cubic RhRuSnZn in F-43m, Ag_Zn center, 1 in 8 | vdW-DF-cx (remark: doubtful: it includes the strain energy of another functional's geometry) | substitutional energy: 1.2 eV
triclinic C3MoTi2W in P1, Sc_Ti center (site 2 of 2), 1 in 8 | PBEsol | substitutional energy: 0.7 eV
LiNbO3-type zinc metastannate, Nb_Zn center, 1 in 8 | PBEsol | substitutional energy: -0.2 eV
hexagonal yttrium disilicide, Pd_Si center, 1 in 16 | PET-OMAD-S (machine-learned potential) | substitutional energy: -2.4 eV
Mg6CdZnO8 in Cmmm, Ca substituting for Mg (site 2 of 2), 1 in 12 | r²SCAN (remark: doubtful) | substitutional energy: 0.3 eV
orthorhombic Pt3Si in Pnma, As_Si center, 1 in 8 | SevenNet-0 (machine-learned potential) | substitutional energy: 1.5 eV
orthorhombic ordered GaP0.875As0.125 in Fmm2, Cd_Ga center (site 4 of 4), 1 in 24 | HSE06 (remark: doubtful) | substitutional energy: 1.9 eV
tetragonal AuGa2Se4 in P-42m, Si_Ga center, 1 in 8 | r2SCAN+rVV10 | substitutional energy: 0.2 eV
rhombohedral Rh2Sr3Zn in R-3c, Ca_Sr center, 1 in 12 | PBEsol | substitutional energy: -0.1 eV
tetragonal AsGa6P5 in P-4m2, Se_P center (site 3 of 3), 1 in 20 | PBEsol | substitutional energy: 0.7 eV
akimotoite (MgSiO3) in R-3, Hf substituting for Mg, 1 in 14 | PBEsol | substitutional energy: 5.1 eV
trigonal AlIn2N6Sc3 in P-3m1, P_N center (site 3 of 3), 1 in 18 | HSE06 (remark: doubtful: it includes the strain energy of another functional's geometry) | substitutional energy: 2.4 eV
monoclinic AlAs3In2 in Cm, Hg_Al center, 1 in 5 | LDA (remark: doubtful: it includes the strain energy of another functional's geometry) | substitutional energy: 1.6 eV
orthorhombic FeMnNiPt in Imm2, Cu_Ni center, 1 in 8 | PET-OMat-S (machine-learned potential) | substitutional energy: 0.2 eV
monoclinic Al4NiPt4Ru3 in Cm, Pb_Pt center (next to 3 Al and 5 Ru), 1 in 12 | TM (remark: doubtful: it includes the strain energy of another functional's geometry) | substitutional energy: 1.7 eV
rhombohedral Mo3Se4 in R-3, Cd_Mo center, 1 in 12 | SCAN (remark: doubtful: it includes the strain energy of another functional's geometry) | substitutional energy: 1.7 eV
tetragonal CoSn2 (cobalt distannide) in I4/mcm, Pt_Sn center, 1 in 16 | SevenNet-l3i5 (machine-learned potential) | substitutional energy: -0.3 eV
β-mercury sulfide in F-43m, Zr_Hg center, 1 in 16 | LDA (remark: doubtful: it includes the strain energy of another functional's geometry) | substitutional energy: -1.6 eV
orthorhombic Cu2LaSb2 in Cmme, As_Sb center (5-fold site), 1 in 12 | PBEsol | substitutional energy: -0.3 eV
tetragonal Mo3Nb2Ta in P4/mmm, Ti_Nb center, 1 in 8 | r²SCAN | substitutional energy: 0.2 eV
hexagonal zirconium monophosphide, Sb_P center (site 1 of 2), 1 in 16 | r2SCAN+rVV10 (remark: doubtful: it includes the strain energy of another functional's geometry) | substitutional energy: 2.7 eV
orthorhombic InS3YZn in Cmcm, Al_Zn center, 1 in 6 | r²SCAN | substitutional energy: 0.6 eV
pyrite-type GeN2, C_Ge center, 1 in 16 | MS0 (remark: doubtful: it includes the strain energy of another functional's geometry) | substitutional energy: 5.4 eV
tetragonal AsH6NO4 in I-42d, W_As center, 1 in 4 | HSE06 (remark: doubtful: it includes the strain energy of another functional's geometry) | substitutional energy: -1.1 eV